DFT results

[r²SCAN ΔSCF on r²SCAN+rVV10 geometries] α-cristobalite SiO2(101) surface with 4.9 single silanol groups per nm², N atom (in C8H23N4Ta; bonded to 2 C and Ta) of the adsorbed product of the step O-Ta(NMe2)4* + H → O-Ta(NMe2)3(NMeCH2)* + H2 (earlier: Ta(NMe2)5 binds at O-H and loses NMe2 as HNMe2), surface concentration Γ = 0.61 nm⁻² (remark: its lab check passed, but had no case like this; the product may have lower forms): N 1s core-level binding energy (CLBE, from the surface's pre-adsorption vacuum level, aligned to one measured peak) = 403.83 eV
[r²SCAN molecular dynamics] free monolayer of h-BN, recoil ejection of N from the surface, kick 25° from the outward normal at a random open azimuth to the N atom, which has 3 N-B bonds to the surface and is outermost, 4.06 nm² cell at 0 K, one trajectory after a recoil of 20.71 eV: E⊥(N) at t = 3.8 fs = 15.70 eV, E⊥(N) at t = 7.41 fs = 12.49 eV, E⊥(N) at t = 10.92 fs = 9.01 eV, E⊥(N) at t = 16.1 fs = 5.99 eV, E⊥(N) at t = 22.26 fs = 4.09 eV, E⊥(N) at t = 29.6 fs = 2.69 eV
[HSE06] Hf0.5Zr0.5O2/SiO2 on Si(001), Si atom (bonded to 1 H at 1.45 Å and 3 O at 1.59 to 1.69 Å; bonded to the added H; 2.3 Å into the amorphous SiO2 from the SiO2/Hf0.5Zr0.5O2 interface nearest the channel's lower face) at interstitial H (charge -1; 2.5 Å into the amorphous SiO2 from the SiO2/Hf0.5Zr0.5O2 interface nearest the channel's lower face) in a stack (remark: one small model of the interface; atoms move off their sites): Si IAO charge (ground state) = 1.55 e
[r²SCAN+rVV10] isolated slab with 8 metal-atom layers built from bulk P42/nmc Hf0.5Zr0.5O2 in the (100) orientation, indices defined for lattice constants 3.6, 3.6, 5.2 Å, hafnium and zirconium occupying alternate planes, double-sided adsorption with 3 HF per side in a 37 Å² cell (remark: not checked against measurements; it may have no barrier to the lower form; sensitive to the arrangement of H; only metastable): percentage change from bulk in the separation of cation layers 1 and 2 (labelled from the surface whose vacuum level is higher) = -3.0 %, percentage change from bulk in the separation of cation layers 2 and 3 (labelled from the surface whose vacuum level is higher) = 1.4 %, percentage change from bulk in the separation of cation layers 3 and 4 (labelled from the surface whose vacuum level is higher) = -1.9 %, percentage change from bulk in the separation of cation layers 4 and 5 (labelled from the surface whose vacuum level is higher) = 2.4 %, percentage change from bulk in the separation of cation layers 5 and 6 (labelled from the surface whose vacuum level is higher) = 0.3 %, percentage change from bulk in the separation of cation layers 6 and 7 (labelled from the surface whose vacuum level is higher) = 3.2 %